DFT results

When interstitial C in epsilon-Cu3Sn (space group Pmmn) is calculated with r²SCAN, the binding energy of one added C atom is -3.25 eV, the volume that one added C atom takes up is 16.7 Å³ and the change of the cell's net moment with one C atom added is 0.00 μB. When C at an interstitial site in MnCo₄Ba₅O₁₄ (space group P2₁, monoclinic) is calculated with r2SCAN+U, the binding energy of one added C atom is 1.36 eV, the volume that one added C atom takes up is 27.6 Å³ and the change of the cell's net moment with one C atom added is -6 μB.